Formula, Functional, Remark, Thermochemical threshold energy at 0 K [eV]
gas-phase dissociative ionization e⁻ + Zr(NMe2)(OH)3 → Zr(NMe2)(OH)2⁺ + OH + 2 e⁻, PBE0-D3(BJ)//ωB97X-D3(BJ), not checked against measurements, 11.03